{"formula": "Lu2GeO2", "sg": "I4/mmm", "xc": "MACE-MPA-0 (machine-learned potential)", "elastic stiffness constant C44 [GPa]": 6.74, "ν_VRH": 0.322}